Simulation summary

Within DFT-r2SCAN, Rb2K2AuICl2 (space group P2/m) is found to have a density of 3.448 g/cm^3, an average distance from each atom to its closest neighbor of 3.305 Å, an a-axis length of 8.217 Å, a cell length b of 4.776 Å, a c lattice constant of 8.334 Å and a lattice parameter β (conventional cell) of 108.5 degrees.
chalcopyrite MgGeP2 was studied in DFT-r2SCAN, where its ΔEf equals -0.40 eV atom⁻¹.